Computed values

## single Mg-for-Ti substitution 0.8 Å under the mixed Si–Ti termination of TiSi(210), axes b < c < a
rev-vdW-DF2 results
signed vertical distance of Mg above the clean slab's top atoms: -0.53 Å
shift of Mg from its lattice site: 0.31 Å
distance from the magnesium atom to its nearest silicon neighbor: 2.66 Å
distance from the magnesium atom to its nearest titanium neighbor: 3.15 Å
partial charge on Mg from Bader analysis: 1.48 e
max. host atom displacement: 0.17 Å

## low quartz (silica), defect pair of substitutional Ga on the Si site and K at an interstitial site (Ga_Si–K_i), charge 0
r2SCAN results
Bader charge on a single O atom at 3.1 Å from the defect centre, the lower of 2 distinct values there: -1.63 e
Bader charge of one O atom 3.1 Å from the defect center (higher value of the 2 types at that distance): -1.48 e
Bader atomic charge at a single O site (distance to defect centre: 3.4 Å): -1.64 e
Bader atomic charge at a single O site (distance to defect centre: 3.6 Å): -1.64 e
Bader atomic charge at a single O site (distance to defect centre: 3.7 Å): -1.63 e
Bader atomic charge at a single O site (distance to defect centre: 3.9 Å): -1.64 e

## reaction Ti(CH3)Cl3* → Ti(CH2)Cl3* + H* on Al-terminated γ-TiAl(110) precovered with 6.6 C2H5 per nm², 1.37 nm² cell
r2SCAN+rVV10//rev-vdW-DF2 results
remark: the same calculation in rev-vdW-DF2 missed its lab check on clean surfaces' barriers; the surface itself rearranges; the layer rearranges into a higher form than its reference, and a lower one may exist; may include a further rebuilding of the surface; the slab's lower magnetic state isn't used; it binds differently on the clean surface
transition-state energy relative to that on the clean surface, both referenced to the gas phase: 3.41 eV

## amorphous gallium zinc oxide with an atomic Ga:Zn ratio of 1:1, Ga atom (bonded to 5 O; 3.98 Å from the defect) at an O vacancy (charge 0; the missing O was bonded to 2 Ga and 1 Zn; nearest metals Ga at 1.2 Å, Ga at 1.6 Å, Zn at 2.1 Å, Zn at 2.8 Å and Ga at 3.2 Å)
r2SCAN results
remark: not checked against measurements; a learned potential made the glass; with the core hole its sign may differ
initial-state ΔBE(Ga 1s) vs. the Ga mean in the defect-free film: -0.09 eV
defect-induced initial-state shift in the Ga 1s binding energy of the same atom: 0.00 eV

## Al3Cu2 (P-3m1), freestanding [2-1-10]-oriented nanowire, 0.74 nm in diameter,, 12 atoms per repeat, as Al7Cu5
r2SCAN results
remark: not checked against measurements; partly reconstructed from the ideal cut
energy ΔE above the bulk crystal at T = 0 K with Cu metal as the reservoir for atoms in excess of stoichiometry: 0.760 eV atom⁻¹
surface energy per nominal area at 0 K (excess atoms referenced to Cu metal): 1.54 J m⁻²

## reaction Al(Me-amd)Cl2* → AlCl2* + Me-amd* on Ni2Al3(10-11), Me-amd: N,N'-dimethylacetamidinate
non-spin-polarized r2SCAN+rVV10//rev-vdW-DF2 in VASP results
remark: the same calculation in rev-vdW-DF2 missed its lab check; these minima needn't be the lowest
forward barrier height from the neighbouring reactant-side minimum to the transition state: 0.063 eV
barrier of the reverse reaction from the nearest minimum on the product side of the transition state: 0.015 eV

## loss of one F atom from adsorbed AlF2 to the Rh(100) surface, leaving AlF* and F*
harmonic transition-state theory on r2SCAN+rVV10//rev-vdW-DF2 results
remark: the same calculation in rev-vdW-DF2 missed its lab check on barriers
log₁₀ of the forward rate constant kf (s⁻¹) at 200 °C: 3.5
log₁₀ of the forward rate constant kf (s⁻¹) at 300 °C: 5.1
log₁₀ of the forward rate constant kf (s⁻¹) at 400 °C: 6.2
log10 of the backward rate constant in site⁻¹ s⁻¹ at 300 °C and unit coverages: 9.1

## amorphous oxide with a metal composition of In:Ga:Zn = 1:2:1, O atom (bonded to 2 Ga and 1 Zn; to 2 Ga and 2 Zn without the defect; 2.82 Å from the defect) at an O vacancy holding one H (charge -1; as H on metal; the missing O was bonded to 1 In, 1 Ga and 1 Zn; nearest metals Ga at 1.6 Å, Zn at 1.7 Å, In at 2.5 Å, Zn at 3.2 Å and Ga at 3.2 Å)
r2SCAN results
remark: such values missed their lab check; a learned potential made the glass; metals trap two of the electrons, and in HSE06 such forms are almost never as stable as charge +1
electric quadrupole coupling constant C_Q of the O-17 nucleus: 4.56 MHz
quadrupolar asymmetry: 0.61

## 1T-HfS2 (P-3m1), Be on Hf's site, in the growth that favours it most, with chemical potentials relative to the elements of -2.32 eV for Be and -5.1 eV for Hf
r2SCAN+rVV10 with HSE06 band edges results
remark: not checked against measurements
formation energy at the VBM for charge state 0: 2.66 eV
formation energy at the VBM for charge state -2: 3.98 eV
E_form (EF at midgap): 2.13 eV

## α-aluminum oxide (R-3c), defect pair of substitutional Cl on the O site and substitutional Hf on the Al site (Cl_O–Hf_Al), in its lowest form at each charge
DD-r2SCAN results
remark: the pair may not be bound; not checked against measurements
Ω_rel for q = +2 with EF at the valence-band maximum: 21.1 Å^3
Ω_rel for q = +2 with EF at the conduction-band minimum: 37.2 Å^3
sensitivity of the defect formation energy to biaxial tensile strain in the (001) plane, charge state +2, electron chemical potential at the VBM: -456 meV/%
minimum ∂E_form/∂ε over orientations, uniaxial tension along [100] with lateral relaxation, charge state +2, Fermi level at Ev: -199 meV/%
max ∂E_form/∂ε for [100] uniaxial stress, tension positive, maximum taken over orientations, charge state q = +2, εF = VBM: -140 meV/%

## gaseous NbCl4(NHtBu)⁺, doublet, cation of: (tert-butylamido)tetrachloroniobium
ωB97X-D3(BJ) results
remark: the ion is at best metastable
min. Nb-Cl distance (centre to ligand): 2.209 Å
maximum centre-to-ligand Nb–Cl distance: 2.280 Å
distance between the niobium and nitrogen atoms: 2.139 Å
min ∠Cl-Nb-Cl: 97 °
largest chlorine–niobium–chlorine bond angle: 154 °
minimum Cl-Nb-N angle: 77 °

## cubic SrTiO3 (Pm-3m) with Sb/(Sb+Ti) = 12.5% (2.1×10²¹ cm⁻³), periodic array of neutral dopants, at the undoped r2SCAN lattice, no spin-orbit coupling
r2SCAN results
remark: the same calculation in HSE06 missed its lab check; forms that distort the whole host were lower
optical effective mass of the undoped host in the rigid-band approximation at the same electron concentration: 0.783 m_0
ħω_p (unscreened, undoped host in the RBA, equal electron density): 1.92 eV

## HCl adsorbed on Si-terminated PtSi(011) (axes b < a < c) precovered with 10.1 Si per nm², 1.58 nm² cell
r2SCAN+rVV10//rev-vdW-DF2 results
remark: the same calculation in rev-vdW-DF2 missed its lab check on clean surfaces
E_ads (negative if bound): -0.35 eV
shift in adsorption energy vs. the clean surface (positive if weaker): -0.09 eV

## SiH3(NMe2) adsorbed on Ge(110), with one H on each top Ge atom, coverage 0.74 per nm², intact
r2SCAN+rVV10 results
sum of the net atomic Bader charges over the adsorbate: 0.00 e
VL shift upon adsorption: -0.12 eV

## CH3 adsorbed on Si-terminated NbSi2(10-12) precovered with 16.3 F per nm², 1.53 nm² cell
rev-vdW-DF2 results
remark: this method missed its lab check on clean surfaces; the surface itself rearranges; the layer rearranges into a higher form than its reference, and a lower one may exist; the layer has a lower arrangement that the search missed; may include a further rebuilding of the surface
E_ads (negative if bound): -2.25 eV
shift in adsorption energy vs. the clean surface (positive if weaker): 0.30 eV

## InSb (F-43m) with Be replacing 3.12% of the In atoms (4.5×10²⁰ cm⁻³), periodic array of neutral dopants, at the undoped r2SCAN+rVV10 lattice, no spin-orbit coupling
TASK on r2SCAN geometries results
remark: the same calculation in HSE06 missed its lab check
Burstein–Moss shift ΔEBM (undoped host, rigid bands, same hole concentration): 0.407 eV
conductivity effective mass of the undoped host with the same number of holes in the rigid-band model: 0.362 m_0
ħω_p (unscreened, undoped host in the RBA, equal hole density): 1.31 eV

## tetragonal rutile tin dioxide, defect pair of substitutional Ga on the Sn site and substitutional Ta on the Sn site (Ga_Sn–Ta_Sn), in its lowest form at each charge
HSE06 results
remark: not checked against measurements
defect relaxation volume for q = 0: -6.5 Å^3
strain derivative of the formation energy in charge state 0 under tensile biaxial strain in the (001) plane: 72 meV/%
strain coefficient of the formation energy for uniaxial stress along [100], tension positive, charge state q = 0: 15 meV/%

## reaction Ni(CH2CHCH2)2(g) + SiH2I2(g) → NiSi(s) + 3 C2H2(g) + 3 H2(g) + I2(g)
r2SCAN+rVV10//rev-vdW-DF2 results
remark: this method missed its lab check, putting depositions too far uphill
electronic contribution to the reaction energy: 7.01 eV
Gibbs free energy of reaction at 200 °C and 1 bar partial pressure of each gas: 3.18 eV
Gibbs free energy of reaction at 300 °C and 1 bar partial pressure of each gas: 2.52 eV
Gibbs free energy of reaction at 400 °C and 1 bar partial pressure of each gas: 1.84 eV

## oxidative attack of aqueous HO2⁻ on the Si–Ge bond of the SiH2(GeH3)–GeH3 cluster model of SiGe, 1 further explicit water, etchant at 1 mol/L, multistep oxidation
PBE0-D3(BJ)/SMD//B3LYP-D4 results
remark: this method missed its lab check; with so few waters the separated reactants lie too high, so the etchant seems too reactive
G(reactant complex) − G(separated reactants) at 25 °C: 29.5 kJ/mol
Gibbs free energy of the first transition state (Si-O bond formation) relative to the separated reactants at 25 °C: 36.0 kJ/mol
Gibbs energy of the addition intermediate at 25 °C measured from the isolated reactants: 4.8 kJ/mol
G_rel of TS2 (Ge–O formation, Si–Ge and O–O scission, 25 °C, zero at isolated reactants): 28.8 kJ/mol
ΔG of the product complex vs. separated reactants (25 °C): -401.4 kJ/mol

## wurtzite ZnO, clean (10-10) surface, ordered monolayer of the amine C6H7N (R-NH2 → RNH2*, R = phenyl), 2.98 molecules per nm², 1 per cell
rev-vdW-DF2 results
remark: this kind of calculation missed its lab check; such tilts were far too large
tail-group tilt (from surface normal): 53 °

## magnesium oxide (Fm-3m), defect pair of substitutional F on the O site and H at an interstitial site (F_O–H_i), charge 0, C3v symmetry, local vibrational mode: the 2nd highest of 2
HSE06 at r2SCAN's lattice results
harmonic frequency: 1361 cm^-1

## lone In ad-atom on Ni(111)
RPBE results
remark: the same calculation in r2SCAN+rVV10 missed its lab check on metal adatoms
adatom adsorption energy, E_ads = E(slab+atom) − E(slab) − E(atom): -2.675 eV

## amorphous In2O3, O atom (bonded to 3 In; 3.42 Å from the defect) at interstitial H (charge +1; as a hydroxyl; nearest metals In at 2.6 Å, In at 2.7 Å, In at 2.8 Å, In at 2.9 Å and In at 2.9 Å)
HSE06 on r2SCAN geometries results
remark: such values missed their lab check; a learned potential made the glass
electric quadrupole coupling constant C_Q of the O-17 nucleus: 6.52 MHz

## amorphous oxide with a metal composition of In:Ga:Zn = 1:4:1, O atom (bonded to 1 In and 2 Ga at 1.82 to 2.12 Å), defect-free, quenched sample 3
LAK on r2SCAN geometries results
remark: such values missed their lab check; a learned potential made the glass
electric quadrupole coupling constant C_Q of the O-17 nucleus: 4.62 MHz